DFT results

- gas-phase oxidative addition Rh(EtCp)(CO) + H2S → RhH(EtCp)(SH)(CO): ωB97X-D3(BJ) S–H distance in the product (broken bond) 2.64 Å, Mayer bond order of the broken S-H bond in the product 0.04, length of the new rhodium–sulfur bond in the reaction product 2.33 Å, Mayer's bond order for the new rhodium-sulfur bond in the reaction product 0.94, length of the new rhodium–hydrogen bond in the reaction product 1.54 Å, Mayer's bond order for the new rhodium-hydrogen bond in the reaction product 0.85
- reactant complex of the gas-phase oxidative addition RhCp + H2S → RhHCp(SH), triplet: ωB97X-D3(BJ) r(S–H) of the scissile bond 1.35 Å, S–H Mayer BO (bond cleaved in the reaction) 0.95, Rh–S separation for the bond created by the reaction 2.33 Å, Rh-S MBO (bond formed on reaction) 0.63, Rh–H separation for the bond created by the reaction 3.02 Å, Rh-H MBO (bond formed on reaction) 0.00